Q: What does r²SCAN+U give for Zn<sub>2</sub>CrV<sub>3</sub>O<sub>8</sub> (R-3)?
A: The energy above the hull (EAH) is 2 meV per atom and the theoretical density is 5.21 g/cm3.

Q: What does r²SCAN+U give for Cu<sub>2</sub>UO<sub>2</sub>(PO<sub>4</sub>)<sub>2</sub> (C2/m)?
A: The d<sub>NN</sub>(P–O) is 1.51 Å, the d<sub>NN</sub>(U–O) is 1.81 Å and the d<sub>NN</sub>(Cu–O) is 1.97 Å.

Task: estimate the r²SCAN result for La<sub>4</sub>N<sub>2</sub>S<sub>3</sub> (Pnnm).
Answer: La 5d orbital occupancy per atom 1.7, band center ε_5d − E<sub>VBM</sub> of occupied La states -2.44 eV, La 4f orbital occupancy per atom 0.2, band center ε_4f − E<sub>VBM</sub> of occupied La states -1.19 eV, N 2p orbital occupancy per atom 3.9 and band center ε_2p − E<sub>VBM</sub> of occupied N states -1.04 eV

Task: estimate the r²SCAN result for ScHfPd<sub>2</sub> (Fm-3m).
Answer: average Bader volume per Sc atom 10.6 Å³, average Bader volume per Hf atom 14.6 Å³ and average Bader volume per Pd atom 23.4 Å³

Task: estimate the HSE result for Sc<sub>2</sub>CBr<sub>2</sub> (R-3m).
Answer: computed band gap 1.51 eV

Task: estimate the r²SCAN result for Dy<sub>4</sub>Ir<sub>7</sub>Ge<sub>6</sub> (Im-3m).
Answer: Dy 5d orbital occupancy per atom 2.2, occupied Dy 5d band centre relative to E<sub>F</sub> -3.54 eV, Ir 5d orbital occupancy per atom 8.0, occupied Ir 5d band centre relative to E<sub>F</sub> -3.00 eV, Ge 4s orbital occupancy per atom 1.3 and occupied Ge 4s band centre relative to E<sub>F</sub> -9.45 eV

Q: What does r²SCAN give for V<sub>5</sub>MoRu<sub>2</sub> (I4/mmm)?
A: The V 3d orbital occupancy per atom is 3.9, the occupied V 3d band centre relative to E<sub>F</sub> is -2.05 eV, the Mo 4d orbital occupancy per atom is 5.4, the occupied Mo 4d band centre relative to E<sub>F</sub> is -2.57 eV, the Ru 4d orbital occupancy per atom is 7.3 and the occupied Ru 4d band centre relative to E<sub>F</sub> is -3.36 eV.

Task: estimate the r²SCAN result for GeOSe (I2<sub>1</sub>2<sub>1</sub>2<sub>1</sub>).
Answer: energy above the hull (EAH) 123 meV per atom, cohesion energy 4.03 eV per atom and theoretical density 4.17 g/cm3